Simulation summary

Calculations on In2GaSbP2 (space group C2/m, monoclinic) with PET-OMat-S (machine-learned potential) (remark: doubtful) yield a mixing energy relative to In2GaSb3 and In2GaP3 in the C2/m structure of 13.97 meV per atom.

With PET-OMat-S (machine-learned potential), we obtain for In4Ga2Sb5P (space group C2, monoclinic) (remark: doubtful) a mixing energy relative to In2GaSb3 and In2GaP3 in the C2/m structure of 1.079 meV per atom.